crystal  case  theory  remark  min. Al-Ru bond distance [Å]  longest Al-Ru bond distance [Å]  shortest Al–Al bond [Å]  maximum bond distance r$_{max}$(Al–Al) [Å]  length of the shortest aluminum–carbon bond to the adsorbate [Å]  longest Al–C bond length to the adsorbate [Å]
clean RuAl(110)  surface Al atom (bonded to 6 Ru and 3 Al, and to 2 C and Cr of the adsorbate; 0.1 Å below the adsorbate-free surface's top heavy atom) beside reacted Cr(CO)6 (split into C5CrO5 (on Al and Ru) and CO (on Al and Ru)), coverage 1.00 per nm²  r2SCAN+rVV10  other products may be lower  2.48  2.65  2.90  2.91  2.21  2.36